Simulation summary

L12 PtNi3 (Pm-3m), (111) surface, 6.2 Å film by r2SCAN meta-GGA => DOS within ~0.2 eV of EF 0.938 states/eV per atom, spin polarization P close to the Fermi level -81.16 %, largest local spin magnetic moment μ_spin 1.021 Bohr magnetons, orbital magnetic moment of the most magnetic element 0.038 Bohr magnetons